Task: estimate the PBEsol on r2SCAN geometries result for palladium incorporated on the carbon sublattice in AlCV2 [P6_3/mmc, hexagonal] (remark: not checked against measurements).
Answer: solution energy (against bulk Pd and diamond) 5.92 eV

Task: estimate the PBEsol on r2SCAN geometries result for In on Si's site in ZrSi2 [Cmcm] (the lowest of the inequivalent sites, rich limits set by the pure elements or spontaneous vacancies, ignoring other compounds) (remark: not checked against measurements).
Answer: solution energy (Zr-rich, In from bulk In) -0.35 eV and solution energy (Si-rich, In from bulk In) 0.78 eV

Task: estimate the r2SCAN+rVV10 on rescaled r2SCAN geometries result for helium trapped by the tungsten vacancy in NW [Pm-3m, cubic] (He adjacent to 4 N, incl. W vacancy formation, μ_He from He(g), μ_W from pure W) (remark: not checked against measurements).
Answer: solution energy (without zero-point energy) 5.47 eV and solution energy (with zero-point energy from r2SCAN) 5.58 eV

Task: estimate the rev-vdW-DF2 on r2SCAN+rVV10 geometries result for one H2O molecule in amorphous Y2Si2O7 network (most stable site in a single supercell, center 2.35 Å from the nearest unperturbed host atom, shortest guest–host distance d(H–O) = 1.63 Å) (remark: not checked against measurements; a learned potential made the glass; for the intact gas, which may also react with the glass).
Answer: solution energy (from the free gas, negative if bound) -0.86 eV

Q: What does optB86b-vdW on r2SCAN geometries give for Au on Al's site in OsAl [Pm-3m] (rich limits set by the pure elements or spontaneous vacancies, ignoring other compounds) (remark: not checked against measurements)?
A: The solution energy (Os-rich, Au from bulk Au) is 2.10 eV and the solution energy (Al-rich, Au from bulk Au) is 2.83 eV.

Task: estimate the DFT (r2SCAN) result for rhodium incorporated on the tantalum sublattice in CTa2 [P-3m1, trigonal] (remark: not checked against measurements).
Answer: solution energy (against bulk Rh and bulk Ta) 2.02 eV

Q: What does RPBE on rescaled r2SCAN geometries give for the phosphorus interstitial in AlCo [Pm-3m, cubic] (lowest-energy site, P referenced to PH3 with H2 as by-product) (remark: not checked against measurements; run without spin, though r2SCAN would give the crystal moments; the small cell strains the interstitial, raising its energy)?
A: The solution energy (without zero-point energy) is 5.35 eV and the solution energy (with zero-point energy from r2SCAN) is 5.21 eV.

Q: What does optB86b-vdW on r2SCAN geometries give for potassium incorporated on the molybdenum sublattice in MoP [P-6m2, hexagonal] (remark: not checked against measurements)?
A: The solution energy (against bulk K and bulk Mo) is 5.00 eV.

Task: estimate the optB86b-vdW on r2SCAN geometries result for the gold interstitial in AlNTi2 [P6_3/mmc, hexagonal] (remark: not checked against measurements).
Answer: solution energy (against bulk Au) 1.47 eV

Task: estimate the r2SCAN+rVV10 on r2SCAN geometries result for an Sn atom dissolved interstitially in amorphous ZrO2 (q = +3 e, Fermi level in mid-gap, arithmetic mean over the global-minimum sites of the cells) (remark: not checked against measurements; a learned potential made the glass).
Answer: solution energy (against bulk Sn) 0.07 eV and solution energy (against a free Sn atom) -3.31 eV

Task: estimate the DFT (r2SCAN) result for yttrium incorporated on the titanium sublattice in Si3Ti5 [P6_3/mcm, hexagonal] (most favorable crystallographically distinct site) (remark: not checked against measurements).
Answer: solution energy (against bulk Y and bulk Ti) 0.92 eV

Task: estimate the r2SCAN+rVV10 on rescaled r2SCAN geometries result for boron trapped by the niobium vacancy in NbSi2 [P6_222, hexagonal] (4-fold Si-coordinated B, relative to the defect-free host, chemical potentials of α-rhombohedral B and pure Nb) (remark: not checked against measurements).
Answer: solution energy (without zero-point energy) 4.40 eV

Task: estimate the r2SCAN+rVV10 result for one HF molecule in glassy SiO_x at x = 1.5 (Si44O66 structural model) (most stable site in a single supercell, center 2.68 Å from the nearest unperturbed host atom, shortest guest–host distance d(H–O) = 1.73 Å) (remark: not checked against measurements; the glass is a bond-switching model).
Answer: solution energy (from the free gas, negative if bound) -0.58 eV and zero-point correction to the solution energy 0.07 eV

Q: What does optB86b-vdW on r2SCAN geometries give for interstitial Fe in Ta2AlC [P63/mmc] (remark: not checked against measurements)?
A: The solution energy (against bulk Fe) is 1.51 eV.

Task: estimate the r2SCAN+rVV10 on r2SCAN geometries result for an extra Fe atom in organosilicate glass (SiCOH) whose bridges are one-quarter CH2 (q = +2 e, Fermi level in mid-gap, arithmetic mean over the global-minimum sites of the cells) (remark: not checked against measurements; the glass is a bond-switching model).
Answer: solution energy (against bulk Fe) 4.59 eV and solution energy (against a free Fe atom) -0.29 eV

Task: estimate the DFT (r2SCAN) result for the zinc interstitial in NiSi2 [Fm-3m, cubic] (remark: not checked against measurements; it pushes an atom of Si off its site).
Answer: solution energy (against bulk Zn) 3.84 eV

Task: estimate the DFT (r2SCAN) result for indium incorporated on the tantalum sublattice in N6Ta5 [P6_3/mcm, hexagonal] (most favorable crystallographically distinct site) (remark: not checked against measurements; the ideal crystal is unstable in this method).
Answer: solution energy (against bulk In and bulk Ta) 3.18 eV

Task: estimate the r2SCAN+rVV10 on rescaled r2SCAN geometries result for vacancy-trapped argon in Al [Fm-3m, cubic] (Ar adjacent to 12 Al, incl. vacancy formation, μ_Ar from Ar(g)) (remark: not checked against measurements).
Answer: solution energy (without zero-point energy) 5.27 eV and solution energy (with zero-point energy from r2SCAN) 5.31 eV

Q: What does DFT (r2SCAN) give for F trapped at a vacancy of N in VN [P-6m2] (F next to 6 V and 8 N, including the vacancy's formation, F taken from F2 gas, removed N referred to the pure element) (remark: not checked against measurements)?
A: The solution energy (without zero-point energy) is 0.15 eV and the solution energy (with zero-point energy) is 0.19 eV.

Q: What does RPBE on rescaled r2SCAN geometries give for interstitial Ar in TiSi [Pnma] (most stable site, Ar next to 3 Ti and 1 Si, host Si displaced off the lattice sites, Ar taken from Ar gas) (remark: not checked against measurements; the small cell strains the interstitial, raising its energy)?
A: The solution energy (without zero-point energy) is 10.21 eV and the solution energy (with zero-point energy from r2SCAN) is 10.26 eV.

Task: estimate the RPBE on r2SCAN geometries result for the sodium interstitial in NTa [P-6m2, hexagonal] (remark: not checked against measurements; a structure wasn't relaxed in its final electronic state).
Answer: solution energy (against bulk Na) 11.07 eV

Q: What does DFT (r2SCAN) give for sp²-bonded a-BN with one extra Ag atom (q = +1 e, Fermi level in mid-gap, arithmetic mean over the global-minimum sites of the cells) (remark: not checked against measurements; the glass is a bond-switching model; the glass settled further in some cells)?
A: The solution energy (against bulk Ag) is 1.27 eV and the solution energy (against a free Ag atom) is -1.60 eV.

Q: What does RPBE on r2SCAN geometries give for Ga on N's site in Ti2N [P42/mnm] (remark: not checked against measurements)?
A: The solution energy (against bulk Ga and N2) is 6.05 eV.

Q: What does r2SCAN on r2SCAN+rVV10 geometries give for one Ar atom in amorphous Hf2Si2O5N2 network (most stable site in a single supercell, center 2.55 Å from the nearest unperturbed host atom, shortest guest–host distance d(Ar–O) = 2.77 Å) (remark: not checked against measurements; a learned potential made the glass)?
A: The solution energy (from the free gas, negative if bound) is 1.18 eV.